First-principles data

| formula | symmetry | case | method | result |
|---|---|---|---|---|
| CNNb₂ | R3̄m | - | LDA | near-Fermi-level density of states (DOS, window half-width ≈ 0.2 eV) 0.435 states/eV per atom |
| Au₂Sc | P6/mmm | at 3 GPa | r2SCAN | near-Fermi-level density of states (DOS, window half-width ≈ 0.2 eV) 0.700 states/eV per atom; average v_F 4.567 10⁵ m/s |